We ran PBEsol on the (11-20) surface of Hg5Se2Te3 (space group R3m) (4.5 Å thick) and found that its ⟨dNN⟩ is 2.655 Å, its slab thickness between the outermost nuclei is 2.965 Å and its smallest interatomic separation is 2.578 Å. We ran PBEsol on Ca4ClF7 (space group P-43m) and found that its crystal density is 3.083 g/cm3, its ⟨dNN⟩ is 2.390 Å, its length of lattice vector a is 5.615 Å, its average distance between F and its 4 nearest neighbours is 2.416 Å and its average distance between Cl and its 4 nearest neighbours is 2.560 Å. We ran PW91 on sulfur on the nitrogen site (S_N) (next to 3 Hf and 3 Ti) in HfZr2Ti2N5 (space group R3m) (with 6.67% sulfur) and found that its DOS near EF (about ±0.4 eV) is 0.368 states/eV per atom. We ran PBE on a neutral vacant carbon site (Vac_C) (next to 6 Hf) in Hf3WC4 (space group R-3m) (32-atom supercell) and found that its DOS near EF (about ±0.4 eV) is 0.258 states/eV per atom. We ran PBEsol on a neutral P interstitial in AlB3P4 (space group P-43m) (32-atom cell) and found that its computed energy gap between occupied and unoccupied states is 0.000 eV. When As substituting for S (next to 3 Ta) in TaMoS2Se2 (space group P3m1) (1 in 8) is calculated with PBE+D3(BJ), the length of lattice vector a is 3.291 Å, the unit-cell edge length c is 12.39 Å, the mean distance between the dopant and its 3 nearest neighbours is 2.573 Å and the relative change in volume per atom is 0.393 %. When an atomically thin sheet of GeBi2Te4 is calculated with PBE, the conduction band minimum below the vacuum level is 4.24 eV. We ran PBEsol on a sheet of Ga6Te3Se2S (remark: doubtful: it includes the strain energy of another functional's geometry) and found that its mixing energy relative to isostructural Ga2TeSe and Ga2TeS sheets is -1.795 meV atom⁻¹.